DFT results

orthorhombic LaInO$_3$ in Pnma was studied in r2SCAN, where its avg. on-site spring constant k of La equals 179 N/m, its avg. on-site spring constant k of In equals 274 N/m and its avg. on-site spring constant k of O equals 147 N/m.
cubic Ti$_4$Cu$_2$O in Fd$\bar{3}$m was studied in r2SCAN, where its avg. on-site spring constant k of Ti equals 170 N/m, its avg. on-site spring constant k of Cu equals 126 N/m and its avg. on-site spring constant k of O equals 176 N/m.
Within r2SCAN, orthorhombic CoB in Pnma is found to have an avg. on-site spring constant k of Co of 254 N/m and an avg. on-site spring constant k of B of 223 N/m.
Within r2SCAN, rhombohedral MgIn$_2$HfO$_6$ in R3 is found to have an avg. on-site spring constant k of Mg of 145 N/m, an avg. on-site spring constant k of In of 263 N/m, an avg. on-site spring constant k of Hf of 373 N/m and an avg. on-site spring constant k of O of 196 N/m.